[DFT-PBEsol] rhombohedral zinc selenide (ZnSe) [No. 160], under biaxial strain of +0.5% in the (0001) plane: out-of-plane strain normal to (0001) = -0.319 %
[DFT-PBE] hcp iron [No. 194] (remark: doubtful: it includes the strain energy of another functional's geometry): energy relative to the body-centred cubic (bcc) structure = 60.81 meV atom⁻¹
[HSE06@PBE] Zn2SnTe3 [P3m1]: calculated band gap Eg = 1.08 eV
[DFT-PBEsol] orthorhombic LiSbS2 [No. 47]: longest center-to-vertex distance in the Li coordination polyhedron = 2.404 angstrom
[DFT (LDA)] orthorhombic In2AlAs2Sb [No. 44], +2% strain applied along the [001] axis: longest center-to-vertex distance in the As coordination polyhedron = 2.635 angstrom, mean strain normal to the load axis = -0.664 %
[PBE+U] tetragonal Rb2Gd2Ti3O10 [No. 139]: formation energy per atom = -3.33 eV atom⁻¹
[HSE06@PBE] GeSb2SeTe3, 2D form, isotropic in-plane strain of +1.5%: calculated minimum direct band gap = 0.733 eV
[DFT-PBEsol] cubic barium metaplumbate [No. 221] (remark: doubtful): electronic DOS in a window of about ±0.2 eV centered on the Fermi energy = 0.131 states/eV per atom